* V3NbNi2 [P4/mmm]: LDA mean atomic volume 12.5 Å³/atom
* InBiO4 [Cmcm]: PBEsol mean atomic volume 15.3 Å³/atom